DFT results

r²SCAN+rVV10//rev-vdW-DF2 gives SiH$_{3}$CH$_{3}$* → CH$_{3}$* + SiH$_{3}$* on Nb-precovered, Si-terminated NbSi$_{2}$(10-12) (16.9 Nb/nm²) (simulation cell of 1.53 nm² in the surface plane) (remark: the same calculation in rev-vdW-DF2 missed its lab check on clean surfaces' barriers; the surface itself rearranges; the layer rearranges into a lower form than its reference; the layer is metastable; the clean surface was searched harder than the layer; only an estimate, as no saddle converged) an energy of the transition state less that on the clean surface, both relative to the gas of -2.53 eV. rev-vdW-DF2 predicts that the dissociation of MoO$_{2}$* into MoO* and O* on the Si-terminated Mo$_{3}$Si(110) surface precovered with 14.8 Si atoms/nm² (simulation cell of 1.35 nm² in the surface plane) (remark: this method missed its lab check on clean surfaces' barriers; the layer has a lower arrangement that the search missed; the saddle has no imaginary mode on a rigid slab; the surface itself rearranges; a lower path, on which other bonds change too, may exist; the barrier may be too low, as DFT didn't follow the whole path) has an energy of the transition state less that on the clean surface, both relative to the gas of -0.17 eV. rev-vdW-DF2 predicts that the reaction Al(CH3)3* → Al(CH3)2* + CH3* on Al-terminated RuAl(100) precovered with 1.9 dmbd per nm² (1.61 nm² cell, dmbd: 2,3-dimethylbutadiene) (remark: this method missed its lab check on clean surfaces' barriers; the clean surface's cell may differ in width) has an energy of the transition state less that on the clean surface, both relative to the gas of 0.58 eV. optB88-vdW//rev-vdW-DF2 predicts that the reaction N2H4* → 2 NH2* on Ru(0001) precovered with 1.3 dmpd per nm² (1.59 nm² cell, dmpd: 2,4-dimethylpentadienyl) (remark: the same calculation in rev-vdW-DF2 missed its lab check on clean surfaces' barriers; the clean surface's cell may differ in width) has an energy of the transition state less that on the clean surface, both relative to the gas of 0.28 eV. r²SCAN+rVV10//rev-vdW-DF2 predicts that the reaction Mo((CH3)3CN)2Cl2* → Mo((CH3)3CN)2Cl* + Cl* on Mo(110) precovered with 11.4 H per nm² (1.75 nm² cell) (remark: the same calculation in rev-vdW-DF2 missed its lab check on clean surfaces' barriers; the barrier may be too high, as the path starts above the reactants' lowest state; the clean surface's value is doubtful) has an energy of the transition state less that on the clean surface, both relative to the gas of 1.92 eV. r²SCAN+rVV10//rev-vdW-DF2 predicts that the reaction Ni(Me-amd)* → Ni* + Me-amd* on Si-terminated NiSi2(111) precovered with 15.6 Ni per nm² (1.15 nm² cell, Me-amd: N,N'-dimethylacetamidinate) (remark: the same calculation in rev-vdW-DF2 missed its lab check on clean surfaces' barriers; the saddle has no imaginary mode on a rigid slab; the clean surface was searched harder than the layer) has an energy of the transition state less that on the clean surface, both relative to the gas of 0.36 eV. RPBE//rev-vdW-DF2 gives Si$_{3}$H$_{8}$* → SiH$_{3}$SiHSiH$_{3}$* + H* on CoSi(100) (Co/Si-terminated) with 0.6 nm⁻² of preadsorbed 1,4-diisopropyl-1,4-diazabutadiene (1.56 nm² cell, iPr-dad: 1,4-diisopropyl-1,4-diazabutadiene) (remark: the clean surface's value is doubtful; the clean surface's cell may differ in width) an energy of the transition state less that on the clean surface, both relative to the gas of 0.26 eV. rev-vdW-DF2 gives H$_{2}$* → 2 H* on Al/Ni-terminated NiAl(110) at 14.9 H nm⁻² precoverage (simulation cell of 0.94 nm² in the surface plane) (remark: this method missed its lab check on clean surfaces' barriers; DFT didn't follow the whole path; it binds differently on the clean surface) an energy of the transition state less that on the clean surface, both relative to the gas of 0.15 eV. r²SCAN+rVV10//rev-vdW-DF2 predicts that the reaction Al(C2H5)3* → Al(C2H5)2* + C2H5* on Al-terminated γ-TiAl(110) precovered with 6.6 I per nm² (1.37 nm² cell) (remark: the same calculation in rev-vdW-DF2 missed its lab check on clean surfaces' barriers; the surface itself rearranges; may include a further rebuilding of the surface; only an estimate, as no saddle converged; the slab's lower magnetic state isn't used; it binds differently on the clean surface) has an energy of the transition state less that on the clean surface, both relative to the gas of 2.03 eV. optB88-vdW//rev-vdW-DF2 predicts that the reaction Al(CH3)2Cl* → Al(CH3)2* + Cl* on Al-terminated θ-CuAl2(001) precovered with 3.8 (Cp) per nm² (simulation cell of 1.83 nm² in the surface plane) (remark: the same calculation in rev-vdW-DF2 missed its lab check on clean surfaces' barriers; the barrier may be far too high, as the path may not begin at the reactant's lowest pose; the surface itself rearranges; the layer rearranges into a higher form than its reference, and a lower one may exist; the search may have missed a lower arrangement of the layer; only an estimate, as no saddle converged; it binds differently on the clean surface; the clean surface's cell may differ in width) has an energy of the transition state less that on the clean surface, both relative to the gas of 1.16 eV. RPBE//rev-vdW-DF2 predicts that the reaction HCOOH* → HCO* + OH* on Ir(111) precovered with 1.9 (MeCp) per nm² (simulation cell of 1.61 nm² in the surface plane) (remark: the clean surface's cell may differ in width) has an energy of the transition state less that on the clean surface, both relative to the gas of 0.23 eV. rev-vdW-DF2 predicts that Rh(CH$_{2}$CHCH$_{2}$)(CO)$_{2}$* dissociation to Rh(CH$_{2}$CHCH)(CO)$_{2}$* + H* on H/Rh(211) with an initial coverage of 11.2 H atoms/nm² (simulation cell of 1.07 nm² in the surface plane) (remark: this method missed its lab check on clean surfaces' barriers; the layer rearranges into a higher form than its reference, and a lower one may exist; it binds differently on the clean surface) has an energy of the transition state less that on the clean surface, both relative to the gas of 1.16 eV. RPBE//rev-vdW-DF2 gives the reaction SiH2I2* → SiH2I* + I* on Si-terminated tetragonal MoSi2(112) precovered with 9.7 CO per nm² (1.24 nm² cell) (remark: the layer has a lower arrangement that the search missed; the barrier may be too high, as the path starts above the reactants' lowest state; the surface itself rearranges; counts from the reactant's rearranged layer; the top may be too high, as its layer is in a higher form than the reactant's; may include a further rebuilding of the surface; it binds differently on the clean surface) an energy of the transition state less that on the clean surface, both relative to the gas of 2.51 eV. rev-vdW-DF2 gives I transfer to the surface (TaI$_{2}$* → TaI* + I*) on the Al-terminated Al$_{3}$Ta(110) slab with a preadsorbed C layer of 9.3 atoms nm⁻² (simulation cell of 1.4 nm² in the surface plane) (remark: this method missed its lab check on clean surfaces' barriers; the layer has a lower arrangement that the search missed; the surface itself rearranges; counts from the reactant's rearranged layer; the top may be too high, as its layer is in a higher form than the reactant's; the search may have missed a lower arrangement of the layer; may include a further rebuilding of the surface) an energy of the transition state less that on the clean surface, both relative to the gas of -1.91 eV. RPBE//rev-vdW-DF2 gives AlH(CH$_{3}$)$_{2}$* → AlH(CH$_{3}$)* + CH$_{3}$* on Cl-precovered, Al-terminated Al$_{3}$Ti(110) (10.0 Cl/nm²) (simulation cell of 1.4 nm² in the surface plane) (remark: the layer has a lower arrangement that the search missed; the surface itself rearranges; may include a further rebuilding of the surface; only an estimate, as no saddle converged; it binds differently on the clean surface; the clean surface's value is doubtful) an energy of the transition state less that on the clean surface, both relative to the gas of 1.77 eV. optB88-vdW//rev-vdW-DF2 gives the reaction Si2H6* → 2 SiH3* on Si-terminated PtSi(011) (axes b < a < c) precovered with 17.7 Pt per nm² (simulation cell of 1.58 nm² in the surface plane) (remark: the same calculation in rev-vdW-DF2 missed its lab check on clean surfaces' barriers; only an estimate, as no saddle converged; a reactant or product has no intact minimum; it binds differently on the clean surface) an energy of the transition state less that on the clean surface, both relative to the gas of -0.46 eV.